{"compound": "PdPtSe2S2", "space_group": "P2_1/c, #14", "system": "neutral antisite Se on the Pd sublattice, 24 atoms/cell", "method": "rev-vdW-DF2", "avg. 1NN radial relaxation around the defect (+ outward, − inward) [angstrom]": 0.188, "maximum host-atom displacement [angstrom]": 0.231}
{"compound": "Sb2Se2Te", "space_group": "R3m, #160", "system": "sheet, number of layers: 3", "method": "HSE06@PBE", "remark": "doubtful", "electron affinity (EA) [eV]": 4.11}